First-principles data

We ran HSE06+D3 on pyroxene-type BiGaO3 and found that its magnetic moment is 0.00 μB per atom.
When Mg4GeN4 [No. 2] is calculated with DFT-r2SCAN, the magnetic moment is 0.00 μB per atom.
When CsNdS2 [P63/mmc] is calculated with r²SCAN+rVV10 (remark: 4f moments left out), the magnetic moment is 0.00 μB per atom.
When Lu2MnS4 [No. 227] is calculated with DFT-r2SCAN, the magnetic moment is 0.00 μB per atom.